| compound | symmetry | case | theory | distance from Sc to its nearest atom (in the bulk, charge 0) [Å] | Löwdin charge of Sc (in the bulk, charge 0) [e] | relaxation volume (in the bulk, charge 0) [Å³] |
|---|---|---|---|---|---|---|
| GaN | P63mc, no. 186 | Sc_Ga at a perfect a-type screw dislocation in the basal plane, Burgers vector 1/3⟨11-20⟩, line along ⟨11-20⟩, core structure: shuffle set, in the middle of a six-membered ring, one defect per 12.7 Å of line | r2SCAN | 2.06 | 1.21 | 5.7 |